DFT results

m-O2Zr, substitutional Nb impurity at the Zr site neighboring a substitutional Cl impurity at the O site (NbZr–ClO), charge +1, spin 1/2, on the O site with 3 Zr at a mean 2.09 Å, about C1 symmetry, nucleus: Zr with 7 O at 2.05 to 2.26 Å, 3.48 Å from the atom with the most spin | DD-PBE0 on HSE06 geometries | net spin on the atom (in its Voronoi cell): 0.005 electrons